Calculated properties

N vacancy near the Si3N4/GaN interface, polar faces of GaN, N-face (000-1) GaN/a-Si3N4 interface 2, site 5.3 Å into the Si3N4, bonded to 3 Si, E_F = E_VBM of GaN, μ from N2 molecules
functional: DFT (r2SCAN)
remark: one site in one model; includes a wider rearrangement of the stack; not checked against measurements
formation energy (charge +2): 0.80 eV